Computed values

Calculations on intermetallic YCoSn3 (space group I4mm, No. 107) with r2SCAN yield an interband contribution to ε2 at 0.5 eV of 63, an interband contribution to ε2 at 0.75 eV of 33, an interband contribution to ε2 at 1 eV of 31, an interband contribution to ε2 at 1.25 eV of 44, an interband contribution to ε2 at 1.5 eV of 36 and an interband contribution to ε2 at 2 eV of 25.
Calculations on Rb2Zn3ScF12 (rubidium zinc scandium fluoride) (space group R-3m, No. 166) with r2SCAN yield an interband contribution to ε2 at 0.5 eV of 8.4, an interband contribution to ε2 at 0.75 eV of 1.5, an interband contribution to ε2 at 1 eV of 0.14, an interband contribution to ε2 at 1.25 eV of 0.18, an interband contribution to ε2 at 1.5 eV of 0.39 and an interband contribution to ε2 at 2 eV of 0.56.
With r2SCAN, we obtain for intermetallic HoPdZn (space group P-62m, No. 189) an interband contribution to ε2 at 3 eV of 10 and an interband contribution to ε2 at 5 eV of 5.8.
Calculations on AgNb2S4 (space group P3m1) with r²SCAN+rVV10 yield an interband contribution to ε2 at 3 eV of 14 and an interband contribution to ε2 at 5 eV of 12.
With r2SCAN, we obtain for TiTa3C2As2 (space group P3m1, No. 156) an interband contribution to ε2 at 3 eV of 15 and an interband contribution to ε2 at 5 eV of 11.
Calculations on intermetallic FePt4Au (space group P4/mmm, No. 123) with r2SCAN yield an interband contribution to ε2 at 3 eV of 12 and an interband contribution to ε2 at 5 eV of 5.7.
With r²SCAN+rVV10, we obtain for Y8CAs3Te3 (space group R-3m, No. 166) an interband contribution to ε2 at 3 eV of 5.8 and an interband contribution to ε2 at 5 eV of 8.7.
Calculations on intermetallic ScRu2Ga (space group P4/mmm, No. 123) with r2SCAN yield an interband contribution to ε2 at 0.5 eV of 60, an interband contribution to ε2 at 0.75 eV of 27, an interband contribution to ε2 at 1 eV of 20, an interband contribution to ε2 at 1.25 eV of 19, an interband contribution to ε2 at 1.5 eV of 15 and an interband contribution to ε2 at 2 eV of 7.8.
With r2SCAN, we obtain for Nb7Zn6 (space group R-3m) an interband contribution to ε2 at 0.5 eV of 97, an interband contribution to ε2 at 0.75 eV of 64, an interband contribution to ε2 at 1 eV of 55, an interband contribution to ε2 at 1.25 eV of 45, an interband contribution to ε2 at 1.5 eV of 36 and an interband contribution to ε2 at 2 eV of 28.
Calculations on TiTaAu (space group P4/nmm) with r2SCAN yield an interband contribution to ε2 at 3 eV of 15 and an interband contribution to ε2 at 5 eV of 11.
With r2SCAN, we obtain for gamma′-tetrairon nitride an interband contribution to ε2 at 3 eV of 13 and an interband contribution to ε2 at 5 eV of 6.8.
Calculations on intermetallic TaW8 (space group I4/mmm, No. 139) with r2SCAN yield an interband contribution to ε2 at 3 eV of 20 and an interband contribution to ε2 at 5 eV of 19.
With r2SCAN, we obtain for Ca2Zn2Ge3 (calcium zinc germanide) (space group Cmcm, No. 63) an interband contribution to ε2 at 0.5 eV of 39, an interband contribution to ε2 at 0.75 eV of 20, an interband contribution to ε2 at 1 eV of 18, an interband contribution to ε2 at 1.25 eV of 19, an interband contribution to ε2 at 1.5 eV of 19 and an interband contribution to ε2 at 2 eV of 19.
With r2SCAN, we obtain for YGeSe (space group P4/nmm, No. 129) an interband contribution to ε2 at 0.5 eV of 7.5, an interband contribution to ε2 at 0.75 eV of 9.5, an interband contribution to ε2 at 1 eV of 7.2, an interband contribution to ε2 at 1.25 eV of 16, an interband contribution to ε2 at 1.5 eV of 11 and an interband contribution to ε2 at 2 eV of 4.6.
Calculations on intermetallic SrIr2Sn2 (space group P4/nmm, No. 129) with r2SCAN yield an interband contribution to ε2 at 3 eV of 8.2 and an interband contribution to ε2 at 5 eV of 5.8.
Calculations on Y4PTe2Se (space group P2/m) with r²SCAN+rVV10 yield an interband contribution to ε2 at 0.5 eV of 49, an interband contribution to ε2 at 0.75 eV of 18, an interband contribution to ε2 at 1 eV of 8.3, an interband contribution to ε2 at 1.25 eV of 6.5, an interband contribution to ε2 at 1.5 eV of 11 and an interband contribution to ε2 at 2 eV of 6.1.